Computed values

According to r²SCAN, rhombohedral CY5 (R-3m) has an incompressibility of 49 GPa.